Zr12Al8N3 [R32] by HSE06 => calculated electronic band gap 0.0 eV
HgAu2SiSe2S2 [C2, No. 5] by r2SCAN => calculated electronic band gap 1.8 eV
orthorhombic Sc2W3O12 by DD-r²SCANH with spin-orbit coupling => calculated electronic band gap 7.6 eV
La2Si3O9 [P63/m, No. 176] by DD-r²SCANH with spin-orbit coupling => calculated electronic band gap 7.9 eV
NaAg4F5 [I4/m, No. 87] by HSE06 => calculated electronic band gap 1.8 eV
Sc2AgSe [Cmcm] by r2SCAN => calculated electronic band gap 0.0 eV
AlMoO3 [P21/m, No. 11] by r²SCAN+U => calculated electronic band gap 3.4 eV
Ge5Te7 [C2/m] by r²SCAN+rVV10 => calculated electronic band gap 0.0 eV
KBS2 [R-3c, No. 167] by r²SCAN+rVV10 => calculated electronic band gap 3.0 eV
Li5ScO4 [Pbca] by HSE06 => calculated electronic band gap 6.3 eV
NaCd11(CN2)12 [C2/m, No. 12] by B3LYP => calculated electronic band gap 0.0 eV
LaFeGe3 [I4mm, No. 107] by r2SCAN => calculated electronic band gap 0.0 eV
LiFe6Ga6 [Immm, No. 71] by r2SCAN => calculated electronic band gap 0.0 eV
Mg2Ga2O5 [Ima2] by r²SCAN+rVV10 => calculated electronic band gap 2.7 eV
CaAg8Mg15Ga8Te32 [I-4, No. 82] by HSEsol => calculated electronic band gap 2.1 eV
Li2Sn2S3 [C2/m, No. 12] by r²SCAN+rVV10 => calculated electronic band gap 1.3 eV